Simulation summary

| formula | theory | remark | thermochemical onset at 0 K [eV] |
|---|---|---|---|
| gas-phase dissociative electron attachment e⁻ + Si(iPr)Cl3 → Si(iPr)Cl2⁻ + Cl | B2GP-PLYP-D3(BJ)//ωB97X-D3(BJ) | not checked against measurements | 2.57 |